Q: What does Stillinger-Weber (force field) give for Zn5S2SeTe2 (Cm) (remark: without LO-TO splitting)?
A: The top zone-centre optical mode is 429 1/cm.

Q: What does PET-OMat-S (machine-learned potential) give for Au8Rh (I4/mmm) (remark: without LO-TO splitting)?
A: The top zone-centre optical mode is 142 1/cm.

Q: What does GFN1-xTB (tight binding) give for TaNb7 (I4/mmm) (remark: without LO-TO splitting)?
A: The top zone-centre optical mode is 167 1/cm.

Q: What does DFT-PBEsol give for La5Ga2Sn (I4/mcm) (remark: without LO-TO splitting)?
A: The top zone-centre optical mode is 149 1/cm.

Q: What does rVV10 give for IrAg2I6 (R-3) (remark: without LO-TO splitting)?
A: The top zone-centre optical mode is 161 1/cm.

Task: estimate the BLYP result for Ge3SeTe2 (P3m1) (remark: doubtful: it relaxed to a cell whose proportions differ from the given one's by over 8%; without LO-TO splitting).
Answer: top zone-centre optical mode 194 1/cm

Q: What does PET-OMAD-S (machine-learned potential) give for Ta3ZrSi2C6 (P3m1) (remark: without LO-TO splitting)?
A: The top zone-centre optical mode is 789 1/cm.

Task: estimate the HSE06+D3(BJ) result for C6H15N3O7 (P21) (at a pressure of 3 GPa) (remark: without LO-TO splitting).
Answer: top zone-centre optical mode 3506 1/cm

Q: What does DFT-r2SCAN give for Y2Cu2O5 (P42/m) (remark: without LO-TO splitting)?
A: The top zone-centre optical mode is 606 1/cm.

Task: estimate the HISS result for SnAgRhHf (F-43m) (remark: without LO-TO splitting).
Answer: top zone-centre optical mode 153 1/cm

Q: What does MACE-MPA-0 (machine-learned potential) give for PbCaGe2O6 (Fm-3m) (remark: without LO-TO splitting)?
A: The top zone-centre optical mode is 721 1/cm.

Q: What does SevenNet-0 (machine-learned potential) give for Ti4RuRh (P4/mmm) (remark: without LO-TO splitting)?
A: The top zone-centre optical mode is 245 1/cm.